First-principles data

According to RPBE//rev-vdW-DF2, CH3CH(CH)NC(CH3)NCH(CH3)CH3(a) → CH3CH(CH)NC(CH3)NCH(CH2)CH3(a) + H(a) on the Co(0001) facet (remark: not checked against measurements) has a ΔrE for separately adsorbed species of 0.39 eV.

At the RPBE//rev-vdW-DF2 level, the reaction SiH3* → SiH2* + H* on Ir(111) (remark: not checked against measurements) shows a ΔrE for separately adsorbed species of -0.97 eV.

At the r²SCAN+rVV10 level, the reaction Ru(dmpd)2 → C14H21Ru* + H* (by C-H scission; Ru(dmpd)2 = bis(2,4-dimethylpentadienyl)ruthenium) at a full inhibitor layer of bis(dimethylamino)dimethylsilane (bound by SiMe2(NMe2)2 → SiC6H17N2* + ½ H2; 1.9 per nm²), less one molecule per cell, on bare ruthenium(0001) (1.57 nm² surface unit cell) (remark: not checked against measurements; a spectator ligand has slipped on or left its metal; the inhibitors move aside, over an unknown barrier) shows a reaction energy with the products still adsorbed, referenced to the separated reactants of -1.36 eV.

At the r²SCAN+rVV10//rev-vdW-DF2 level, CH3CH(CH3)O(a) → CH3C(CH3)O(a) + H(a) on the Rh(111) facet (remark: not checked against measurements; the slab's lower magnetic state isn't used) shows a ΔrE for separately adsorbed species of -0.17 eV.

At the rev-vdW-DF2//r²SCAN+rVV10 level, the reaction N-H* + SiH2I2 → N-SiH2I* + HI on NH2/NH-terminated amorphous Si3N4 (4.3 NH2/nm², 4.3 NH/nm²) (1.16 nm² surface unit cell) (remark: not checked against measurements; its edge-sharing tetrahedra may be unusually reactive; one patch of a glass that a learned potential made; the adsorbed by-product has given its proton to another atom; the slab has a lower form) shows a reaction energy with the products still adsorbed, referenced to the separated reactants of -1.38 eV and a reaction energy for desorption of the gaseous product of 1.13 eV.

According to RPBE//rev-vdW-DF2, the reaction CH3NCH2* → CH2NCH2* + H* on Ni/Si-terminated NiSi(111) (remark: not checked against measurements) has a ΔrE for separately adsorbed species of -0.07 eV.

According to optB88-vdW//r²SCAN+rVV10, the reaction AlMe3 → AlMe2* + Me* (AlMe3 = trimethylaluminium) at a full inhibitor layer of butanethiol (bound by BuSH → C4H9* + S* + ½ H2; 2.7 per nm²), less one molecule per cell, on bare tungsten(110) (1.48 nm² surface unit cell) (remark: not checked against measurements) has a reaction energy with the products still adsorbed, referenced to the separated reactants of -1.80 eV.

At the PBE0-D3(BJ) on r²SCAN+rVV10 geometries level, the reaction Si-O + H2 → Si-H + H-O of one molecule with one Si-O bond in amorphous SiO2 with one OH group per six Si atoms (Si36O75H6 model) (for cleavage of one 1.63 Å bond selected for a low transition-state energy, where the attacked Si has 4 O neighbors and the departing O has 2 Si neighbors, with an Si–O–Si angle of 138°) (remark: the same calculation in r2SCAN+rVV10 missed its lab check on reaction energies; the glass is a bond-switching model) shows a reaction energy relative to the gas-phase molecule and the pristine glass (negative = exothermic) of 0.72 eV.

At the RPBE//rev-vdW-DF2 level, the elementary step cyclo[C(CHCH3)CHCHCHCHCH]* → cyclo[C(CHCH2)CHCHCHCHCH]* + H* on the Mo(321) surface (remark: not checked against measurements) shows a ΔrE for separately adsorbed species of -0.31 eV.

At the optB88-vdW//rev-vdW-DF2 level, the reaction Ti(CH3CH(CH3)O)(CH3C(CH3)O)* → Ti(CH3CH(CH3)O)* + CH3C(CH3)O* on Si-terminated C54-TiSi2(111) (remark: this method puts whole depositions too far uphill) shows a ΔrE for separately adsorbed species of 0.14 eV.

According to r²SCAN+rVV10, the reaction O-H* + HfCp2Cl2 → O-Hf(C5H5)2Cl* + HCl (HfCp2Cl2 = dichlorobis(cyclopentadienyl)hafnium) on amorphous SiO2 with 4.1 OH per nm² (1.45 nm² cell) (remark: not checked against measurements; one patch of a glass that a learned potential made; the slab has a lower form) has a reaction energy with the products still adsorbed, referenced to the separated reactants of -0.53 eV, an E(separated products) − E(separated reactants) of -0.23 eV and a reaction energy for desorption of the gaseous product of 0.30 eV.

At the rev-vdW-DF2//r²SCAN+rVV10 level, the reaction HfCl4 → HfCl3* + Cl* at a full inhibitor layer of ethanethiol (bound by EtSH → C2H5S* + ½ H2; 6.1 per nm²) on bare Cu(111) (1.48 nm² cell) (remark: not checked against measurements; a product has no bond to the surface, and might desorb; includes a rearrangement of the surface; the inhibitors move aside, over an unknown barrier) shows a reaction energy with the products still adsorbed, referenced to the separated reactants of 0.14 eV.